Simulation summary

[r2SCAN] (010) double perovskite TaYSr2O6 surface, thickness t = 5.9 Å: γ_surf = 1.19 J/m2
[r2SCAN] Hf2RuAu6 (C2/m), (001) surface, 12.4 Å film: γ_surf = 1.48 J/m2